Computed values

formula; symmetry; theory; result
HgScPuO6; P-31c; r²SCAN; magnitude of ms(Pu) with SOC 1.06 μB
NaFeW2O8; P2/c; r2SCAN+U; magnitude of ms(Fe) with SOC 3.96 μB
Tl2FeVF6; I4/mmm; r2SCAN+U; "magnitude of ms(Fe) with SOC 3.45 μB; magnitude of ms(V) with SOC 2.28 μB"
VFe4Pt; F-43m; r²SCAN; "magnitude of ms(V) with SOC 2.27 μB; magnitude of ms(Fe) with SOC 2.70 μB; magnitude of ms(Pt) with SOC 0.29 μB; total spin magnetization with SOC 8.14 μB per formula unit"
ScTi4Pt5; P4/mmm; r²SCAN; magnitude of ms(Ti) with SOC 0.61 μB
Cs2Bi2PuS6; C2/m; r2SCAN+rVV10; magnitude of ms(Pu) with SOC 3.82 μB
RbNaPuS3; P21/m; r2SCAN+rVV10; "magnitude of ms(Pu) with SOC 3.78 μB; total spin magnetization with SOC 3.86 μB per formula unit"
Na4Pu3HfTe8; R-3m; r2SCAN+rVV10; "magnitude of ms(Pu) with SOC 4.93 μB; magnitude of ms(Hf) with SOC 0.17 μB; total spin magnetization with SOC 15.56 μB per formula unit"
Ag3PuCl8; C2/m; r2SCAN+rVV10; "magnitude of ms(Ag) with SOC 0.15 μB; magnitude of ms(Pu) with SOC 3.69 μB; total spin magnetization with SOC 2.86 μB per formula unit"
KAgUTe3; Cmcm; r2SCAN+rVV10; magnitude of ms(U) with SOC 2.03 μB
Ta2CoIr5; Amm2; r²SCAN; magnitude of ms(Co) with SOC 1.55 μB
Fe2Pd8Te; C2/m; r²SCAN; "magnitude of ms(Fe) with SOC 3.51 μB; total spin magnetization with SOC 8.36 μB per formula unit"
TlCu2SnF8; P-1; r²SCAN; "magnitude of ms(Cu) with SOC 0.42 μB; total spin magnetization with SOC 1.00 μB per formula unit"
Cs2CoTeO6; C2/m; r2SCAN+U; "magnitude of ms(Co) with SOC 1.08 μB; total spin magnetization with SOC 1.00 μB per formula unit"
YCoSb; Pnma; r²SCAN; "magnitude of ms(Co) with SOC 1.32 μB; total spin magnetization with SOC 0.99 μB per formula unit"
Y6MnSn2; P-62m; r²SCAN; "magnitude of ms(Y) with SOC 0.29 μB; magnitude of ms(Mn) with SOC 4.01 μB; total spin magnetization with SOC 0.08 μB per formula unit"